compound; symmetry; functional; average electron effective mass [mₑ]
GaBN2; R3m; WC; 0.44
In2SeS; P-6m2; PBE+D3; 0.08
ZrOS; P-4m2; DFT-PBEsol; 1.13
Rb2SnBrClI4; I4mm; DFT-r2SCAN; 0.31